Calculated properties

formula; space group; theory; formation energy [eV per atom]
CoCu; P-3m1; PBEsol; 0.05